Calculated properties

solid Rh(C8H13O3)3 (C8H13O3 has SMILES CC([O-])=CC(=O)OC(C)(C)C), molecular crystal, SG P21/c, 4 f.u./primitive cell, hypothetical packing modeled on the Fe analog
functional: rev-vdW-DF2
density: 1.456 g/cm³
lattice constant along the unique axis: 16.078 Å

tetragonal P4mm KNbO₃(001) ferroelectric capacitor with Au(001) electrodes under short-circuit boundary conditions, 16 cation planes, NbO₂-terminated bottom and KO-terminated top, fcc Au electrodes strained to the film, abrupt single-domain model, P up after spontaneous switching from P down, planes numbered from the bottom interface
functional: r²SCAN+rVV10
remark: not checked against measurements
density of states at the Fermi level in cation plane 7: 1.2e-05 per eV per cation
density of states at the Fermi level in cation plane 8: 5.9e-08 per eV per cation
density of states at the Fermi level in cation plane 9: 7.1e-06 per eV per cation
density of states at the Fermi level in cation plane 10: 3.5e-08 per eV per cation
density of states at the Fermi level in cation plane 11: 8.3e-05 per eV per cation
density of states at the Fermi level in cation plane 12: 4.4e-07 per eV per cation

α-aluminum(III) oxide (space group R-3c), hafnium at the aluminum position neighboring fluorine at the oxygen position, charge +1, spin 1/2, about C1 symmetry, nucleus: Hf with 5 O at 1.99 to 2.12 Å and 1 F at 2.10 Å, part of the defect and with the most spin
functional: PBEsol on HSE06 geometries
net spin on the atom (in its Voronoi cell): 0.491 electrons

a single Fe adatom at a B step (with a triangular microfacet) of Pt(111)
functional: r²SCAN+rVV10
remark: the slab's magnetism may be an artefact
energy at the step's foot relative to the terrace: -0.797 eV

a-InGaZnO (In:Ga:Zn = 1:4:1), O atom (bonded to 3 Ga; 3.55 Å from the defect) at an O vacancy (charge +2; the missing O was bonded to 2 Ga and 1 Zn; nearest metals Ga at 2.2 Å, Zn at 2.5 Å, Ga at 2.9 Å, Ga at 3.0 Å and Ga at 3.2 Å)
functional: HSE06 on r²SCAN geometries
remark: such values missed their lab check; a learned potential made the glass; includes a lasting rearrangement of the glass
quadrupole coupling C_Q of ¹⁷O: 5.79 MHz

3C-carborundum (space group F-43m), indium at the carbon position, defect charge +1, spin moment 2 μB, concentration 1·10²⁰ cm⁻³, neglecting scattering by free electrons and holes
functional: PBEsol (partly with r²SCAN force constants) + T-matrix and Boltzmann transport
remark: the same calculation in r2SCAN missed its lab check on dopants that give free carriers; the defect's scattering is probably a little low; leaves out scattering by the defect's spin or reorientation; rough, as its electronic state depends on the k-points
mean phonon-defect scattering rate from the force-constant change alone (2 THz): 1.1 ns⁻¹
mean phonon-defect scattering rate from the force-constant change alone (3 THz): 8.4 ns⁻¹
mean phonon-defect scattering rate from the force-constant change alone (4 THz): 64 ns⁻¹
mean phonon-defect scattering rate from the force-constant change alone (6 THz): 320 ns⁻¹
mean phonon-defect scattering rate from the force-constant change alone (8 THz): 200 ns⁻¹
mean phonon-defect scattering rate from the force-constant change alone (12 THz): 160 ns⁻¹

wurtzite-structure Zn₀.₆₇Mg₀.₃₃O with 4.17% of its cation sites occupied by Be, unstressed single-domain crystal, disorder represented by a single Zn₃₀Mg₁₆Be₂O₄₈ quasirandom cell
functional: DFT-PBEsol
remark: not checked against measurements
elastic constant C11: 201 GPa
elastic constant C12: 115 GPa
elastic constant C13: 103 GPa
elastic constant C33: 194 GPa
elastic constant C44: 42 GPa

amorphous oxide of In and Zn in the atomic ratio 1:2, Zn atom (bonded to 4 O at 1.96 to 2.08 Å), defect-free, melt-quenched sample 6
functional: LAK on r²SCAN geometries
remark: such values missed their lab check; a learned potential made the glass
quadrupole coupling C_Q of ⁶⁷Zn: -19.1 MHz

combined attack of HF and H₃O⁺ on a GaF₂(H₂O)-OGa(OH)₂(H₂O) cluster representing Ga₂O₃ with Ga–O bond rupture in aqueous medium, explicit solvation by 3 further H2O, 1 mol/L etchant with its constituents already together, a pathway other than the lowest identified, initiated by coordination of the new group to the metal
functional: ωB97M-V/SMD//B3LYP-D4
remark: this method missed its lab check; the metal has fewer neighbors than in many solids, so may react far more easily than its film; the metal may hold too few waters; ωB97M-V's barriers on metals are below measured ones; forms with a further bridge, which can be much lower, were left out
Gibbs energy barrier at 25 °C (largest rise from the reactants or any minimum reached first): 49.1 kJ/mol

HF₂⁻-induced splitting of Si(OSiH₃)(OH)₂-OSiH₃ (SiO₂ model cluster) at its Si–O bond under aqueous conditions, with 2 extra explicit water molecules and 1 M etchant, via an associative route
functional: r²SCAN-D4/SMD//B3LYP-D4
remark: this method missed its lab check; in ωB97M-V/SMD it lies below a neighboring minimum, so is no barrier from that side
Gibbs energy of the second transition state relative to the separated reactants (H transfer, 25 °C): 26.4 kJ/mol

α-cristobalite SiO₂ (101), 4.9 OCH₃ nm⁻², one impact of a neutral 50 eV Ar atom, incident along the normal, on a line that passes 2.00 Å from H 1.9 Å above the top and 1.51 Å from H 0.6 Å above the top, slab at 0 K, at the moment of the greatest force on the projectile
functional: RPBE on r²SCAN geometries
remark: not checked against measurements; one trajectory, not a mean
potential energy (relative to the slab at rest and the projectile far away): 28.02 eV

H interstitial near the o-HfO₂(100)/a-SiO₂ interface, on the a-SiO₂ side, 1.8 Å from interface 1, bonds: 1 O at charge +1, 1 Si at charge -1
functional: DFT-HSE06
remark: one site in one model; the H stays a proton, with its electrons on the stack's own atoms; this method missed its lab check
effective correlation energy U (charge 0): -2.83 eV

uncoated MgO(100) substrate, ordered monolayer of the alcohol C18H38O (R-OH → RO* + H*, R = octadecyl, H* on a surface anion), areal density 3.79 nm⁻², 1-molecule supercell
functional: r²SCAN+rVV10 on rev-vdW-DF2 geometries
remark: this kind of calculation missed its lab check; such changes were mostly too negative; protons moved, so the layer isn't quite the equation's product
change in work function on coating (the step in the vacuum level, with no band bending): -0.46 eV

a-InGaZnO (In:Ga:Zn = 4:1:1), O atom (bonded to 3 In and 1 Zn; 2.39 Å from the defect) at two interstitial H from a split H2 (charge 0; as one H on metal and a hydroxyl; the metals nearest to either H are In at 1.8 Å, In at 2.6 Å, In at 2.6 Å, In at 2.6 Å and In at 2.7 Å)
functional: DFT-r2SCAN
remark: such values missed their lab check; a learned potential made the glass
quadrupole coupling C_Q of ¹⁷O: 4.08 MHz
field-gradient asymmetry η: 0.65

single Mg adatom at a close-packed step on the V(110) surface
functional: transition-state theory on PBEsol
remark: the same calculation in r2SCAN+rVV10 missed its lab check on barriers; the search for paths was incomplete; a saddle lies slightly off the traced path
rate per path of hopping along the step's foot (25 °C): 8.5e+10 s⁻¹

bare Ir(111), band of the antisymmetric C-H stretch of CH3 bonded to Ir (2 modes per cell) at the reacting site after the step GaMe3 → GaMe2* + Me*, 1.0 nm² cell
functional: DFT-PBEsol
remark: the product may have lower forms
mean length of the stretching bonds: 1.103 Å